{"compound": "densified amorphous SiO2", "system": "one CO2 molecule, at one cell's lowest site, centred 2.01 Å from the nearest atom of the undisturbed glass, closest contact C to O 2.47 Å, at rest", "method": "r2SCAN+rVV10", "remark": "the glass is a bond-switching model", "harmonic wavenumber of the guest with the glass held still (7th highest mode) [cm-1]": 190, "harmonic wavenumber of the guest with the glass held still (8th highest mode) [cm-1]": 150, "harmonic wavenumber of the guest with the glass held still (9th highest mode) [cm-1]": 90}
{"compound": "glassy InGaZnO4", "system": "O atom (bonded to 2 Ga and 1 Zn; 2.56 Å from the defect) at interstitial H (charge -1; as H on metal; nearest metals Ga at 1.7 Å, Zn at 1.7 Å, Ga at 3.0 Å, In at 3.3 Å and Ga at 3.4 Å)", "method": "LAK on r2SCAN geometries", "remark": "such values missed their lab check; a learned potential made the glass; the structure isn't a minimum in HSE06; usually not the lowest form at this charge", "quadrupole coupling C_Q of ¹⁷O [MHz]": 4.81}